DFT results

rhombohedral indium gallium zinc oxide (R3m), Ce$_{\mathrm{Ga}}$, ordered host, defect charge +1, defect density 1E20/cm³, carrier scattering of phonons omitted, direction-averaged
functional: HSE06 (partly with r2SCAN force constants) + T-matrix and Boltzmann transport
remark: the same calculation in r2SCAN missed its lab check on dopants that give free carriers; the defect's scattering is probably a little low; the real, disordered material conducts heat much less well
lattice thermal conductivity at 300 K with defect scattering from force-constant changes only: 21.6 W/m·K